With MACE-MPA-0 (machine-learned potential), we obtain for Mg<sub>3</sub>SbBi (space group P3m1, trigonal) ((0001) biaxial strain, ε = +1.6%) an energy relative to the unstrained cell of 3.040 meV/atom and a mean in-plane stress, positive in tension of 1.064 GPa.